Fr6H2Br3Cl [Cm]
functional: hybrid DFT (HSE06)
Fr3HCl2–Fr3HBr2 mixing energy (P-3m1 endmembers as reference): 1.223 meV per atom